First-principles data

VS2 (vanadium(IV) sulfide), atomically thin sheet, +1.2% equibiaxial in-plane strain / PBEsol / nearest-neighbor distance averaged over all atoms: 2.339 Å / separation of the outermost nuclei along the surface normal: 2.921 Å / minimum first-shell coordination distance d_min of V: 2.339 Å / longest V–neighbour distance in the first coordination sphere: 2.339 Å
CdO3Zn2 (P3m1), constrained to the MgZn2O3 lattice / PBE / nearest-neighbor distance averaged over all atoms: 1.959 Å / ⟨d⟩ from the Cd site to its 4 NNs: 2.119 Å
GeSi (P-6m2), under uniaxial strain of +2% in the [11-20] direction, other dimensions fixed / PBEsol / nearest-neighbor distance averaged over all atoms: 2.387 Å / minimum first-shell coordination distance d_min of Si: 2.370 Å / longest Si–neighbour distance in the first coordination sphere: 2.417 Å
Al2SeTe, atomically thin sheet, +2% equibiaxial in-plane strain / PBEsol / nearest-neighbor distance averaged over all atoms: 2.536 Å / separation of the outermost nuclei along the surface normal: 5.184 Å / minimum first-shell coordination distance d_min of Al: 2.460 Å / longest Al–neighbour distance in the first coordination sphere: 2.712 Å
CdHgOSe (P3m1), constrained to the HgZnOSe lattice / PBEsol / nearest-neighbor distance averaged over all atoms: 2.233 Å / ⟨d⟩ from the Cd site to its 3 NNs: 2.158 Å
CuN2RbTi (P-4m2), under uniaxial strain of +3% in the [100] direction, other dimensions fixed / r2SCAN / nearest-neighbor distance averaged over all atoms: 2.206 Å / minimum first-shell coordination distance d_min of Rb: 2.957 Å / longest Rb–neighbour distance in the first coordination sphere: 3.694 Å
S3SeSnV (P3m1), under uniaxial strain of -3.6% in the [1-100] direction, other dimensions fixed / PBE+D3(BJ) / nearest-neighbor distance averaged over all atoms: 2.469 Å / minimum first-shell coordination distance d_min of Se: 2.646 Å / longest Se–neighbour distance in the first coordination sphere: 2.647 Å
Al3Ni2Y (P6/mmm), (11-20) plane strained biaxially by -4.5%, remaining dimensions unchanged / PBEsol / nearest-neighbor distance averaged over all atoms: 2.457 Å / minimum first-shell coordination distance d_min of Ni: 2.356 Å / longest Ni–neighbour distance in the first coordination sphere: 2.442 Å
O4TiV (I-4m2), under uniaxial strain of -3.6% in the [001] direction, other dimensions fixed / PBE / nearest-neighbor distance averaged over all atoms: 1.917 Å / minimum first-shell coordination distance d_min of Ti: 1.923 Å / longest Ti–neighbour distance in the first coordination sphere: 2.004 Å
Hg5PbS2Se4 (Cm), constrained to the PbCd5S2Se4 lattice / PBEsol / nearest-neighbor distance averaged over all atoms: 2.602 Å / ⟨d⟩ from the Hg site to its 4 NNs: 2.617 Å
Si2Sn (Cm), under uniaxial strain of +3.6% in the [100] direction, other dimensions fixed / PBEsol / nearest-neighbor distance averaged over all atoms: 2.463 Å / minimum first-shell coordination distance d_min of Si: 2.363 Å / longest Si–neighbour distance in the first coordination sphere: 2.614 Å
BaMoO3 (C2/m), on the lattice of BaBiO3 / PBEsol / nearest-neighbor distance averaged over all atoms: 2.312 Å / ⟨d⟩ from the Mo site to its 6 NNs: 2.173 Å
Sn4Te3Se, sheet / PBE / nearest-neighbor distance averaged over all atoms: 2.857 Å / separation of the outermost nuclei along the surface normal: 3.160 Å / lattice parameter a: 8.993 Å / lattice parameter b: 9.165 Å / Sn-site bond distance averaged over the first neighbor shell: 3.131 Å
AsGaInP (P-4m2), (001) plane strained biaxially by +1.5%, remaining dimensions unchanged / PBEsol / nearest-neighbor distance averaged over all atoms: 2.493 Å / minimum first-shell coordination distance d_min of Ga: 2.430 Å / longest Ga–neighbour distance in the first coordination sphere: 2.489 Å
SrTi2GeO6 (P4/mmm), on the lattice of SrTi2SnO6 / PBEsol / nearest-neighbor distance averaged over all atoms: 2.102 Å / ⟨d⟩ from the Ge site to its 12 NNs: 2.745 Å
MoReS4, sheet, -0.75% biaxial strain in its plane / PBE / nearest-neighbor distance averaged over all atoms: 2.396 Å / separation of the outermost nuclei along the surface normal: 3.297 Å / minimum first-shell coordination distance d_min of Re: 2.381 Å / longest Re–neighbour distance in the first coordination sphere: 2.413 Å
Pb7S6Se (C2/m), +2% uniaxial strain along [001], other dimensions held / r2SCAN / nearest-neighbor distance averaged over all atoms: 3.004 Å / minimum first-shell coordination distance d_min of Pb: 2.997 Å / longest Pb–neighbour distance in the first coordination sphere: 3.079 Å
In4S3Te3 (C2/m), (100) plane strained biaxially by +2%, remaining dimensions unchanged / r2SCAN+rVV10 / nearest-neighbor distance averaged over all atoms: 2.685 Å / minimum first-shell coordination distance d_min of Te: 2.822 Å / longest Te–neighbour distance in the first coordination sphere: 3.133 Å
BaO2SV (Pmm2), under uniaxial strain of +2.25% in the [010] direction, other dimensions fixed / PBEsol / nearest-neighbor distance averaged over all atoms: 2.139 Å / minimum first-shell coordination distance d_min of S: 2.379 Å / longest S–neighbour distance in the first coordination sphere: 2.379 Å
AsScSe2Te, atomically thin sheet / PBE / nearest-neighbor distance averaged over all atoms: 2.706 Å / separation of the outermost nuclei along the surface normal: 6.589 Å / lattice parameter a: 3.956 Å / ⟨d⟩ from the Sc site to its 3 NNs: 2.619 Å
Mg2CdO3 (P-3m1), on the lattice of Mg2ZnO3 / PBEsol / nearest-neighbor distance averaged over all atoms: 2.078 Å / ⟨d⟩ from the Cd site to its 6 NNs: 2.256 Å
Ge3W5 (P63/mcm), constrained to the Ta5Ge3 lattice / PBEsol / nearest-neighbor distance averaged over all atoms: 2.622 Å / W-site bond distance averaged over the first neighbor shell: 2.941 Å
cobalt aluminum oxide spinel, under uniaxial strain of -3.6% in the [110] direction, other dimensions fixed / LDA / nearest-neighbor distance averaged over all atoms: 1.878 Å / minimum first-shell coordination distance d_min of O: 1.865 Å / longest O–neighbour distance in the first coordination sphere: 1.898 Å
Ge (germanium), atomically thin sheet / PBEsol / nearest-neighbor distance averaged over all atoms: 2.331 Å / separation of the outermost nuclei along the surface normal: 0.000 Å / lattice parameter a: 4.037 Å / ⟨d⟩ from the Ge site to its 3 NNs: 2.331 Å